Simulation summary

1. SiH$_3$(NiPr$_2$) adsorption on OH- and H-covered Si(100)-2×1, one OH and one H per dimer, all OH on the same side of the row, molecularly adsorbed at 0.85 per nm²: RPBE-D3//r2SCAN+rVV10 (remark: not checked against measurements) adsorption energy (negative if bound) -0.63 eV
2. W(CO)$_6$-adsorbed hydroxylated m-ZrO$_2$ ($\bar{1}$11) surface, 4.5 bridging OH groups/nm², molecularly adsorbed at 0.75 per nm²: ωB97M-V//r2SCAN+rVV10 (remark: not checked against measurements) adsorption energy (negative if bound) -0.77 eV
3. SiCl$_3$-adsorbed α-cristobalite SiO$_2$ (101) surface, 4.9 single silanol groups/nm², molecularly adsorbed at 0.61 per nm²: ωB97M-V//r2SCAN+rVV10 (remark: the same calculation in r2SCAN+rVV10 missed its lab check) adsorption energy (negative if bound) -0.50 eV
4. Si(OEt)4 adsorbed on bare monoclinic HfO2(-111), coverage 0.76 per nm², intact: ωB97M-V//r2SCAN+rVV10 (remark: not checked against measurements) adsorption energy (negative if bound) -3.51 eV
5. HfF$_4$ adsorbed on Mo(110)-(2×1)-O with 0.5 ML O in threefold hollows, molecularly adsorbed at 0.89 per nm²: rev-vdW-DF2 (remark: not checked against measurements) adsorption energy (negative if bound) -1.47 eV
6. adsorbed TiCl$_4$ on Ge(110):H with every surface Ge site bearing one H, molecularly adsorbed at 0.74 per nm²: ωB97M-V//r2SCAN+rVV10 (remark: not checked against measurements) adsorption energy (negative if bound) -0.40 eV
7. fluorinated α-Al$_2$O$_3$(0001) (15.3 bridging F/nm²) with adsorbed HCOOH, molecularly adsorbed at 0.73 per nm²: RPBE-D3//r2SCAN+rVV10 (remark: not checked against measurements) adsorption energy (negative if bound) -0.24 eV
8. Ru(dmbd)(CO)3 adsorbed on Al-terminated RuAl(100) precovered with 4.3 C2H5 per nm², 1.61 nm² cell, dmbd: 2,3-dimethylbutadiene: RPBE//rev-vdW-DF2 (remark: the same calculation in rev-vdW-DF2 missed its lab check on clean surfaces) adsorption energy (negative if bound) 0.40 eV
9. EtSH adsorbed on β-Si3N4(0001) with 6.0 NH2 and 6.0 NH per nm², molecularly adsorbed at 0.67 per nm²: rev-vdW-DF2//r2SCAN+rVV10 (remark: not checked against measurements) adsorption energy (negative if bound) -0.38 eV
10. SiH3(NMe2) adsorbed on hydroxylated bixbyite In2O3(111), with 3.4 bridging OH per nm², molecularly adsorbed at 0.56 per nm²: rev-vdW-DF2//r2SCAN+rVV10 (remark: not checked against measurements; a bond of the surface opens) adsorption energy (negative if bound) -1.05 eV
11. SiF4 adsorbed on Si-terminated TaSi2(10-12): optB88-vdW//rev-vdW-DF2 (remark: the same calculation in rev-vdW-DF2 missed its lab check) adsorption energy (negative if bound) -0.30 eV, formation energy (against HF(g), SiH4(g) and H2(g)) -5.66 eV
12. CH$_3$C(CH$_2$)CH$_3$(ads) on Si-terminated MoSi$_2$(112), tetragonal phase: optB88-vdW//rev-vdW-DF2 (remark: the same calculation in rev-vdW-DF2 missed its lab check) adsorption energy (negative if bound) -1.19 eV, formation energy (against CH4(g) and H2(g)) 2.07 eV
13. CO$_2$ on CO/Ru(0001) at a precoverage of 5.9 CO/nm², 1.02 nm² surface supercell: r2SCAN+rVV10//rev-vdW-DF2 (remark: the same calculation in rev-vdW-DF2 missed its lab check on clean surfaces) adsorption energy (negative if bound) -0.62 eV, change in adsorption energy from the clean surface (positive if weaker) 0.13 eV